According to r2SCAN on r2SCAN+rVV10 geometries, 2H-WS₂:Cl (P63/mmc, [Cl] = 5.7×10²⁰ cm⁻³, 1.56% of S sites) (bulk layered crystal, periodic array of neutral dopants, at the undoped r2SCAN+rVV10 lattice, no spin-orbit coupling) (remark: not checked against measurements) has a magnetic moment per impurity atom of 0.17 μB, a Cl magnetic moment of 0.01 μB and a magnetic moment on the nearest neighbors of Cl of 0.10 μB.

At the TASK on r2SCAN geometries level, 4H-SiC:Ga (P63mc, [Ga] = 1.3×10²¹ cm⁻³, 2.78% of C sites) (periodic array of neutral dopants, site beside 4 Si (hexagonal), at the undoped r2SCAN lattice, site symmetry 3m, no spin-orbit coupling) (remark: not checked against measurements; another form is close in energy, and other methods may prefer it) shows a magnetic moment per impurity atom of 0.93 μB, a Ga magnetic moment of 0.23 μB and a magnetic moment on the nearest neighbors of Ga of 0.17 μB.

At the r2SCAN level, 3C-SiC:In (F-43m, 0.926% of Si sites, [In] = 4.5×10²⁰ cm⁻³) (periodic array of neutral dopants, at the undoped r2SCAN lattice, no spin-orbit coupling) (remark: not checked against measurements; its carriers are neither clearly free nor bound) shows a magnetic moment per impurity atom of 0.20 μB, an In magnetic moment of 0.01 μB and a magnetic moment on the nearest neighbors of In of 0.04 μB.

At the r2SCAN level, F-43m SiGe containing 2.2×10²⁰ cm⁻³ of N_Si defects (0.926% of Si sites) (ordered alloy, periodic array of neutral dopants, at the undoped r2SCAN lattice, no spin-orbit coupling) (remark: not checked against measurements) shows a magnetic moment per impurity atom of 0.51 μB, a N magnetic moment of 0.04 μB and a magnetic moment on the nearest neighbors of N of 0.10 μB.

At the LAK on r2SCAN geometries level, 4H-SiC:Al (P63mc, [Al] = 1.0×10²¹ cm⁻³, 2.08% of C sites) (periodic array of neutral dopants, site beside 4 Si (hexagonal), at the undoped r2SCAN lattice, site symmetry 3m, no spin-orbit coupling) (remark: not checked against measurements; another form is close in energy, and other methods may prefer it) shows a magnetic moment per impurity atom of 1 μB, an Al magnetic moment of 0.15 μB and a magnetic moment on the nearest neighbors of Al of 0.20 μB.

At the r2SCAN level, 4H-SiC (P63mc) with Ga on 6.25% of the Si sites (3.0×10²¹ cm⁻³) (periodic array of neutral dopants, site beside 4 C (hexagonal), at the undoped r2SCAN lattice, site symmetry 3m) (remark: not checked against measurements; another form is close in energy, and other methods may prefer it; the moment in the relaxation may come from a coarse k-mesh) shows a magnetic moment per impurity atom of 0.10 μB.

At the TASK on r2SCAN+rVV10 geometries level, 2H-MoSe2 (P63/mmc) with Re on 2% of the Mo sites (3.2×10²⁰ cm⁻³) (bulk layered crystal, periodic array of neutral dopants, at the undoped r2SCAN+rVV10 lattice, no spin-orbit coupling) (remark: not checked against measurements; its carriers are neither clearly free nor bound) shows a magnetic moment per impurity atom of 0.65 μB, a Re magnetic moment of 0.25 μB and a magnetic moment on the nearest neighbors of Re of 0.00 μB.

At the HSE06 on r2SCAN geometries level, ZnO (hexagonal, P63mc) with 6.25% Ti occupancy on the Zn site (2.6×10²¹ cm⁻³) (periodic array of neutral dopants, at the undoped r2SCAN lattice, no spin-orbit coupling) (remark: not checked against measurements) shows a magnetic moment per impurity atom of 1.2 μB, a Ti magnetic moment of 0.89 μB and a magnetic moment on the nearest neighbors of Ti of 0.01 μB.

According to TASK on r2SCAN geometries, 3C-SiC:In (F-43m, 1.56% of Si sites, [In] = 7.6×10²⁰ cm⁻³) (periodic array of neutral dopants, at the undoped r2SCAN lattice, no spin-orbit coupling) (remark: not checked against measurements; its carriers are neither clearly free nor bound) has a magnetic moment per impurity atom of 0.88 μB, an In magnetic moment of 0.06 μB and a magnetic moment on the nearest neighbors of In of 0.23 μB.

According to r2SCAN, SnO2 (P42/mnm) with Bi on 4.17% of the Sn sites (1.1×10²¹ cm⁻³) (periodic array of neutral dopants, at the undoped r2SCAN lattice, no spin-orbit coupling) (remark: not checked against measurements; its carriers are neither clearly free nor bound) has a magnetic moment per impurity atom of 0.88 μB, a Bi magnetic moment of 0.24 μB and a magnetic moment on the nearest neighbors of Bi of 0.52 μB.

According to LAK on r2SCAN geometries, 4H-SiC:Bi (P63mc, [Bi] = 1.3×10²¹ cm⁻³, 2.78% of C sites) (periodic array of neutral dopants, site beside 4 Si (hexagonal), at the undoped r2SCAN lattice, site symmetry 3m, no spin-orbit coupling) (remark: not checked against measurements; another form is close in energy, and other methods may prefer it; its carriers are neither clearly free nor bound) has a magnetic moment per impurity atom of 0.96 μB, a Bi magnetic moment of 0.00 μB and a magnetic moment on the nearest neighbors of Bi of 0.12 μB.

At the HSE06 on r2SCAN geometries level, cubic SiC (3C, F-43m) with 3.12% of the silicon atoms replaced by indium (1.5×10²¹ cm⁻³) (periodic array of neutral dopants, at the undoped r2SCAN lattice, no spin-orbit coupling) (remark: not checked against measurements; its carriers are neither clearly free nor bound) shows a magnetic moment per impurity atom of 1 μB, an In magnetic moment of 0.07 μB and a magnetic moment on the nearest neighbors of In of 0.28 μB.

At the r2SCAN level, SnO2 (P42/mnm) with Bi on 6.25% of the Sn sites (1.7×10²¹ cm⁻³) (periodic array of neutral dopants, at the undoped r2SCAN lattice, no spin-orbit coupling) (remark: not checked against measurements; its carriers are neither clearly free nor bound) shows a magnetic moment per impurity atom of 0.77 μB, a Bi magnetic moment of 0.21 μB and a magnetic moment on the nearest neighbors of Bi of 0.47 μB.

At the LAK on r2SCAN geometries level, ZnO (hexagonal, P63mc) with 6.25% Nb occupancy on the Zn site (2.6×10²¹ cm⁻³) (periodic array of neutral dopants, at the undoped r2SCAN lattice, no spin-orbit coupling) (remark: not checked against measurements) shows a magnetic moment per impurity atom of 2.04 μB, a Nb magnetic moment of 1.51 μB and a magnetic moment on the nearest neighbors of Nb of 0.12 μB.

At the TASK on r2SCAN geometries level, F-43m InP containing 6.1×10²⁰ cm⁻³ of Sn_In defects (3.12% of In sites) (periodic array of neutral dopants, at the undoped r2SCAN+rVV10 lattice, no spin-orbit coupling) (remark: not checked against measurements; its carriers are neither clearly free nor bound) shows a magnetic moment per impurity atom of 0.68 μB, a Sn magnetic moment of 0.12 μB and a magnetic moment on the nearest neighbors of Sn of 0.22 μB.

According to r2SCAN, 4H-SiC:Al (P63mc, [Al] = 1.3×10²¹ cm⁻³, 2.78% of C sites) (periodic array of neutral dopants, site beside 4 Si (quasi-cubic), at the undoped r2SCAN lattice, site symmetry 3m, no spin-orbit coupling) (remark: not checked against measurements; another form is close in energy, and other methods may prefer it) has a magnetic moment per impurity atom of 0.99 μB, an Al magnetic moment of 0.14 μB and a magnetic moment on the nearest neighbors of Al of 0.20 μB.

According to LAK on r2SCAN geometries, In2O3 (Ia-3) with Nb on 6.25% of the In sites (1.9×10²¹ cm⁻³) (periodic array of neutral dopants, site beside 6 O, at the undoped r2SCAN lattice, site symmetry 2, no spin-orbit coupling) (remark: not checked against measurements; another form is close in energy, and other methods may prefer it) has a magnetic moment per impurity atom of 0.99 μB, a Nb magnetic moment of 0.74 μB and a magnetic moment on the nearest neighbors of Nb of -0.01 μB.

According to LAK on r2SCAN geometries, 4H-SiC (P63mc) with B on 6.25% of the C sites (3.0×10²¹ cm⁻³) (periodic array of neutral dopants, site beside 4 Si (quasi-cubic), at the undoped r2SCAN lattice, site symmetry 3m, no spin-orbit coupling) (remark: not checked against measurements; another form is close in energy, and other methods may prefer it; its carriers are neither clearly free nor bound) has a magnetic moment per impurity atom of 0.51 μB, a B magnetic moment of 0.12 μB and a magnetic moment on the nearest neighbors of B of 0.08 μB.

At the TASK on r2SCAN geometries level, 3C-SiC (F-43m) with N on 3.12% of the Si sites (1.5×10²¹ cm⁻³) (periodic array of neutral dopants, at the undoped r2SCAN lattice, site symmetry 3m, no spin-orbit coupling) (remark: not checked against measurements) shows a magnetic moment per impurity atom of 1 μB, a N magnetic moment of 0.24 μB and a magnetic moment on the nearest neighbors of N of 0.28 μB.

At the r2SCAN level, GaN (P63mc) with Zn on 6.25% of the Ga sites (2.7×10²¹ cm⁻³) (periodic array of neutral dopants, at the undoped r2SCAN lattice, no spin-orbit coupling) (remark: not checked against measurements) shows a magnetic moment per impurity atom of 0.38 μB, a Zn magnetic moment of 0.03 μB and a magnetic moment on the nearest neighbors of Zn of 0.22 μB.

According to TASK on r2SCAN geometries, 3C-SiC:Ga (F-43m, 0.926% of C sites, [Ga] = 4.5×10²⁰ cm⁻³) (periodic array of neutral dopants, at the undoped r2SCAN lattice, no spin-orbit coupling) (remark: not checked against measurements) has a magnetic moment per impurity atom of 1 μB, a Ga magnetic moment of 0.23 μB and a magnetic moment on the nearest neighbors of Ga of 0.17 μB.

According to TASK on r2SCAN geometries, InGaZnO₄ (space group R3m) doped with 1.4×10²¹ cm⁻³ Nb on 11.1% of the Ga sites (crystal with Ga and Zn in separate layers, periodic array of neutral dopants, at the undoped r2SCAN lattice, site symmetry m, no spin-orbit coupling) (remark: not checked against measurements; another form is close in energy, and other methods may prefer it) has a magnetic moment per impurity atom of 1.03 μB, a Nb magnetic moment of 0.83 μB and a magnetic moment on the nearest neighbors of Nb of -0.02 μB.

According to TASK on r2SCAN geometries, β-Ga₂O₃:Ta (C2/m, [Ta] = 6.3×10²⁰ cm⁻³, on 1.67% of Ga sites) (periodic array of neutral dopants, site beside 6 O, at the undoped r2SCAN lattice, no spin-orbit coupling) (remark: not checked against measurements) has a magnetic moment per impurity atom of 1 μB, a Ta magnetic moment of 0.78 μB and a magnetic moment on the nearest neighbors of Ta of -0.07 μB.

At the r2SCAN level, cubic SiC (3C, F-43m) with 3.7% of the carbon atoms replaced by gallium (1.8×10²¹ cm⁻³) (periodic array of neutral dopants, at the undoped r2SCAN lattice, no spin-orbit coupling) (remark: not checked against measurements) shows a magnetic moment per impurity atom of 0.78 μB, a Ga magnetic moment of 0.18 μB and a magnetic moment on the nearest neighbors of Ga of 0.14 μB.

At the HSE06 on r2SCAN geometries level, 4H-SiC:In (P63mc, [In] = 1.3×10²¹ cm⁻³, 2.78% of C sites) (periodic array of neutral dopants, site beside 4 Si (hexagonal), at the undoped r2SCAN lattice, site symmetry 3m, no spin-orbit coupling) (remark: not checked against measurements; another form is close in energy, and other methods may prefer it) shows a magnetic moment per impurity atom of 1 μB, an In magnetic moment of 0.23 μB and a magnetic moment on the nearest neighbors of In of 0.20 μB.

According to LAK on r2SCAN geometries, c-Ge (Fd-3m) at a substitutional Te doping level of 2.0×10²⁰ cm⁻³ (atomic fraction 0.463%) (periodic array of neutral dopants, at the undoped r2SCAN lattice, no spin-orbit coupling, conduction band edge taken at L) (remark: not checked against measurements; its carriers are neither clearly free nor bound) has a magnetic moment per impurity atom of 0.83 μB, a Te magnetic moment of 0.00 μB and a magnetic moment on the nearest neighbors of Te of 0.30 μB.

According to TASK on r2SCAN geometries, heavily nitrogen-doped silicon (Fd-3m, 3.12% of sites substituted, 1.5×10²¹ cm⁻³) (periodic array of neutral dopants, at the undoped r2SCAN lattice, site symmetry 3m, no spin-orbit coupling) (remark: not checked against measurements; another form is close in energy, and other methods may prefer it) has a magnetic moment per impurity atom of 1 μB, a N magnetic moment of 0.06 μB and a magnetic moment on the nearest neighbors of N of 0.27 μB.

According to LAK on r2SCAN geometries, c-Si (Fd-3m) at a substitutional N doping level of 9.2×10²⁰ cm⁻³ (atomic fraction 1.85%) (periodic array of neutral dopants, at the undoped r2SCAN lattice, site symmetry 3m, no spin-orbit coupling) (remark: not checked against measurements; another form is close in energy, and other methods may prefer it) has a magnetic moment per impurity atom of 1 μB, a N magnetic moment of 0.07 μB and a magnetic moment on the nearest neighbors of N of 0.26 μB.

According to LAK on r2SCAN geometries, InGaZnO₄ (space group R3m) doped with 1.4×10²¹ cm⁻³ Ce on 11.1% of the Ga sites (crystal with Ga and Zn in separate layers, periodic array of neutral dopants, at the undoped r2SCAN lattice, no spin-orbit coupling) (remark: not checked against measurements; dopant states pin the Fermi level, so the carrier count is an estimate) has a magnetic moment per impurity atom of 0.92 μB, a Ce magnetic moment of 0.72 μB and a magnetic moment on the nearest neighbors of Ce of -0.03 μB.

According to r2SCAN, 4H-SiC:B (P63mc, [B] = 1.3×10²¹ cm⁻³, 2.78% of C sites) (periodic array of neutral dopants, site beside 4 Si (quasi-cubic), at the undoped r2SCAN lattice, site symmetry 3m, no spin-orbit coupling) (remark: not checked against measurements; another form is close in energy, and other methods may prefer it; its carriers are neither clearly free nor bound) has a magnetic moment per impurity atom of 0.48 μB, a B magnetic moment of 0.08 μB and a magnetic moment on the nearest neighbors of B of 0.05 μB.